Simulation summary

crystal & symmetry & case & functional & remark & result \\
\hline
wurtzite GaN with In on 33.3% of the cation sites & - & (0001) film at +2% biaxial strain, one quasi-random Ga32In16N48 cell & DFT-PBEsol & not checked against measurements & clamped static relative permittivity perpendicular to the c axis 12.34; ε$_∥$(0) for E ∥ c at fixed strain 13.33 \\
the gas-phase dissociative ionization e⁻ + YMe3 → YMe2 + CH3⁺ + 2 e⁻ & - & - & ωB97M-V//ωB97X-D3(BJ) & not checked against measurements & thermodynamic threshold energy at 0 K 12.62 eV \\
wurtzite-structure ZnO with an overall cation-site Mg fraction of 25% and the dopants filling adjacent cation layers along c in turn & - & fully relaxed Zn$_{36}$Mg$_{12}$O$_{48}$ supercell & r²SCAN+rVV10 & not checked against measurements & piezoelectrically stiffened longitudinal sound velocity along the c axis 6.76 km s⁻¹ \\
HfZrO4 & Pc & Ti on Hf's site, polar orthorhombic phase, Hf and Zr in alternate (001) planes, charge +2, spin 1, about C1 symmetry, nucleus: Zr with 7 O at 2.10 to 2.23 Å, 2.19 Å from the atom with the most spin & r²SCAN on HSE06 geometries & hardly checked against measurements for such a metal; a lower, rearranged state exists; the isotropic part is numerically unsure by about 3 MHz; the isotropic part lacks core polarization; in a test radical the isotropic part was over 25% off the all-electron value & ⁹¹Zr Fermi contact term A$_{iso}$ 5.44 MHz \\
NH$_2$NH adsorbed on the Rh(111) surface precovered with 7.9 × 10^14 NH/cm² & - & in-plane cell area 1.01 nm² & r²SCAN+rVV10//rev-vdW-DF2 & the same calculation in rev-vdW-DF2 missed its lab check on clean surfaces; the slab's lower magnetic state isn't used & formation energy with NH$_3$(g) and H$_2$(g) as reference states 2.14 eV; adsorption energy relative to that on the clean surface (positive = destabilized) 1.71 eV \\
HfO$_2$ glass & - & one H2 molecule, energetically preferred site in one glass model, centered 2.41 Å from the nearest atom of the unperturbed network, closest approach H–O at 2.20 Å, guest at rest & r²SCAN+rVV10 & a learned potential made the glass; for the intact gas, which may also react with the glass & total Bader charge of the molecule -0.01 e; molecular bond length 0.758 Å; max. glass-atom displacement 0.12 Å; glass strain energy 0.05 eV \\
reaction Co(iPr-amd)2* + O* → Co(iPr-amd)* + CH3CH(CH3)NC(CH3)(O)NCH(CH3)CH3* on Co(0001) & - & iPr-amd: N,N'-diisopropylacetamidinate & RPBE//rev-vdW-DF2 & the barrier may be far too high, as the path may not begin at the reactant's lowest pose; only an estimate, as no saddle converged & activation energy relative to the separately adsorbed reactants 4.01 eV \\
polar Pca2₁ phase of ZrO$_2$ with 3.12 cat.% Ge & - & no applied stress, random alloy modelled by one Zr$_{31}$GeO$_{64}$ SQS, single-domain, axis convention: 1 the longest axis, 3 parallel to P on the fluorite-referenced branch & DFT-PBEsol & not checked against measurements & piezoelectric stress constant e33 -1.63 C/m2; piezoelectric stress constant e31 -1.83 C/m2; piezoelectric stress constant e32 -1.88 C/m2; piezoelectric stress constant e15 -0.31 C/m2; piezoelectric stress constant e24 0.86 C/m2 \\
aqueous-phase scission of the germanium–silicon bond in Ge(SiH$_3$)F$_2$-SiH$_3$ (a molecular model for SiGe) by the HF$_2$⁻ ion & - & microsolvated by 3 extra waters, 1 mol/L etchant, associative route, not the most favorable path found & PBE0-D3(BJ)/SMD//B3LYP-D4 & this method missed its lab check; ωB97M-V's barriers for Ge and SiGe are far above those from measured etch rates & Gibbs free energy barrier at 25 °C (largest rise from the reactants or any preceding minimum) 147.7 kJ mol⁻¹ \\
bare Ru(0001) & - & ordered monolayer of the phosphonic acid C12H27O3P (R-PO(OH)2 → RPO3* + H2, R = dodecyl), 3.97 molecules per nm², 1 per cell & rev-vdW-DF2 & this kind of calculation missed its lab check; such tilts were far too large & tilt angle of the tails relative to the surface normal 45 ° \\
a-In–Ga–Zn–O with cation ratio In:Ga:Zn = 1:2:1 & - & Ga atom (bonded to 5 O; to 4 O without the defect; 4.00 Å from the defect) at an O vacancy holding one H (charge -1; as H on metal; the missing O was bonded to 2 In and 1 Ga; nearest metals Ga at 1.6 Å, In at 1.9 Å, In at 2.3 Å, In at 3.2 Å and Zn at 3.3 Å) & LAK on r²SCAN geometries & such values missed their lab check; a learned potential made the glass; metals trap two of the electrons, and in HSE06 such forms are almost never as stable as charge +1 & nuclear quadrupole coupling constant C_Q of ⁷¹Ga -10.2 MHz \\
GaP & - & Ga vacancy defect (VGa), energetically preferred configuration in each charge state & DFT-HSE06 & it may have changed its form; not checked against measurements & formation energy shift for q = -1 at E$_F$ = E$_V$ under -2% in-plane biaxial strain on (001), energetically preferred orientation -362 meV \\
O in place of one Si atom 4.2 Å below the Si-terminated TaSi2(10-12) surface & - & O relaxes off the site & rev-vdW-DF2 & this method missed its lab check on pure metals & E$_{sub}$ (O from H$_2$O(g) − H$_2$(g), Si to Si(s)) 2.59 eV \\
Al substituting for In, with H added, near the a-Al$_2$O$_3$/a-In$_3$GaZn$_2$O$_8$ interface & - & z = 0.1 Å into amorphous Al$_2$O$_3$, with z = 0 at interface 1 & DFT-HSE06 & one site in one model; includes a wider rearrangement of the stack; not checked against measurements & hydrogen binding energy with respect to interstitial H 5.3 Å into amorphous In$_3$GaZn$_2$O$_8$ (positive = bound), Fermi level in the middle of the amorphous In$_3$GaZn$_2$O$_8$ band gap -0.30 eV; energy to release H to an interstitial site 5.3 Å into amorphous In$_3$GaZn$_2$O$_8$, Fermi level at the CBM of amorphous In$_3$GaZn$_2$O$_8$ -0.30 eV \\
a-SiCN:H with 39 at.% H (modeled as Si$_{36}$N$_{22}$C$_{28}$H$_{54}$) & - & reaction Si-H + NH3 → Si-NH2 + H2 of one molecule with one Si-H bond, scissile bond 1.49 Å, one site picked for a low-lying TS, Si reaction center bound to 1 H, 1 N and 2 C, departing H bound to 1 Si & PBE0-D3(BJ) on r²SCAN+rVV10 geometries & not checked against measurements; the glass is a bond-switching model & pre-reactive complex energy relative to the separated reactants (free molecule and empty glass) -0.60 eV \\
an O vacancy with added H near the interface of amorphous HfO2 on amorphous In3GaZn2O8 & - & 6.4 Å into the amorphous In3GaZn2O8 from interface 1 & HISS & one site in one model; a lower structure may be missing; the passivant doesn't stay bonded at the defect; a nearby site is lower; a lower state of another sort isn't counted; not checked against measurements & reaction energy for defect passivation using H$_2$ molecules as source or sink of atoms, Fermi level at the middle of the amorphous In$_3$GaZn$_2$O$_8$ band gap (exothermic negative) -1.42 eV \\